crystal, case, theory, remark, mean bond length from Ru to the ligand's sulfuryl O [Å], d_avg(Ru–OH₂) [Å], number of H-bonds donated to outer-shell waters, number of hydrogen bonds accepted from outer-sphere water molecules
[Ru(SO4)(H2O)5]⁺ dissolved in water, "octahedral, doublet, ligand bound by 1 sulfuryl O; ligand, in any protonation state: sulfate", B3LYP-D4/C-PCM with 12 explicit outer waters, a structure keeps a stray imaginary mode, 2.024, 2.067, 8, 4